Calculated properties

1. HfO2 in Pca21, F on O's site next to a vacancy of O, charge 0, spin 1/2, on the O site with 3 Hf at a mean 2.10 Å and the O site with 4 Hf at a mean 2.18 Å, about C1 symmetry, nucleus: Hf with 5 O at 2.05 to 2.33 Å and 1 F at 2.33 Å, with the most spin: HSE06 (remark: the electron may be partly the host's own) atomic spin population (Voronoi partitioning) 0.241 electrons, s-orbital spin population in the atom's PAW sphere 0.001 electrons, site-projected net spin of p character (PAW sphere) 0.003 electrons, d-orbital spin population in the atom's PAW sphere 0.179 electrons
2. diamond cubic Si in Fd-3m, Au on Si's site next to In on Si's site, charge 0, spin 1, about C3v symmetry, nucleus: Si with 4 Si at 2.34 to 2.36 Å, 3.93 Å from the atom with the most spin, mean of 6 alike: r2SCAN on HSE06 geometries (remark: the ground state is unsure) atomic spin population (Voronoi partitioning) 0.032 electrons
3. 4H-silicon carbide, defect pair of vanadium on the Si site and S on the C site, 4H polytype, charge +2, spin 1/2, on the quasi-cubic site of C and the quasi-cubic site of Si, about Cs symmetry, nucleus: V with 4 C at 1.88 to 2.33 Å, 1 S at 2.38 Å and 1 Si at 2.61 Å, part of the defect and with the most spin: DD-PBE0 on HSE06 geometries atomic spin population (Voronoi partitioning) 0.934 electrons
4. cubic yttrium oxide, V_O–Si_Y center, charge 0, spin 1/2, on the Y site with 6 O at a mean 2.28 Å, about C1 symmetry, nucleus: Y with 5 O at 2.21 to 2.32 Å, 3.22 Å from the atom with the most spin: PBEsol on HSE06 geometries (remark: this charge is never the stable one) atomic spin population (Voronoi partitioning) 0.085 electrons
5. hexagonal lanthanum oxide, V_O–Si_La center, charge 0, spin 1/2, on the O site with 4 La at a mean 2.39 Å, about Cs symmetry, nucleus: La with 7 O at 2.33 to 2.77 Å, 3.85 Å from the atom with the most spin, mean of 2 alike: r2SCAN on HSE06 geometries (remark: this charge is never the stable one) atomic spin population (Voronoi partitioning) 0.006 electrons
6. monoclinic zirconia in P21/c, no. 14, point defect Tc_Zr, charge -3, spin 1, about C1 symmetry, nucleus: Zr with 7 O at 2.13 to 2.30 Å and 1 Tc at 2.71 Å, 2.71 Å from the atom with the most spin: r2SCAN on HSE06 geometries (remark: this charge is never the stable one; the ground state is unsure) atomic spin population (Voronoi partitioning) -0.081 electrons
7. w-aluminum nitride, Zr_Al–S_N center, charge -1, spin 1/2, about C1 symmetry, nucleus: Zr with 4 N at 2.13 to 2.50 Å and 1 S at 2.42 Å, part of the defect and with the most spin: DD-PBE0 on HSE06 geometries (remark: the ground state is unsure) atomic spin population (Voronoi partitioning) 0.484 electrons